Computed values

[r²SCAN+rVV10 with HSE06 band edges] TiHf2S6 (C2/m), point defect Va_Hf, in the growth that favours it most: formation energy E_f of the defect with charge 0 for a Fermi level at the top of the valence band = 2.52 eV
[r²SCAN with HSE06 band edges] AgNa3O2 (Ibam), point defect Ag_i, in the growth that favours it most (remark: further charges may be stable): E_form (EF at midgap) = 3.21 eV